Computed values

## AlGa2B3N3As3 [P-62m]
PBE+D3(BJ) results
remark: doubtful: the cell and its end members may not have kept one structure
energy of mixing from GaBNAs and AlBNAs in the P-6m2 structure: -1.763 meV/atom